SCAN predicts that BaSrOTe (P4/nmm) (1 + 1 superlattice) has a directional harmonic mean hole mass ⟨1/mh*⟩⁻¹ of 0.820 mₑ.
hybrid DFT (HSE06) predicts that Ti3Sn (#221) (remark: doubtful: it includes the strain energy of another functional's geometry) has an E_form of -0.3 eV atom⁻¹.
MACE-MPA-0 (machine-learned potential) gives TiTaRuNi3 (#160) a Voigt–Reuss–Hill shear modulus of 83.18 GPa, a VRH-averaged elastic modulus E of 220.9 GPa, a C11 of 332.5 GPa, a C12 of 162.7 GPa, a C13 of 146.2 GPa and a C33 of 351.2 GPa.
PET-MAD-S 1.6 (machine-learned potential) predicts that Y2SeSF2 (#13) (2/2 SL) has a Voigt–Reuss–Hill shear modulus of 24.20 GPa, a VRH-averaged elastic modulus E of 65.05 GPa, a Poisson's ratio (Voigt–Reuss–Hill average) of 0.344, a polycrystalline longitudinal sound velocity of 4.780 km/s, a transverse elastic wave velocity in the polycrystal of 2.331 km/s and a Debye characteristic temperature from elastic data of 285.8 K.
hybrid DFT (HSE06) gives Zr2NbVC2N2 (Pmm2) (1 + 1 superlattice) a density of states within about 0.4 eV of the Fermi energy of 0.259 states/eV per atom.
hybrid DFT (HSE06) predicts that TaWAs2 (#14) (2/2 SL) has an E_form of -0.3 eV atom⁻¹.
rSCAN gives LiAuSe (#63) an electron effective mass m* of 0.39 mₑ.
hybrid DFT (HSE06) gives CsAuSeS (#10) (4/4 SL) an E_form of -0.6 eV atom⁻¹.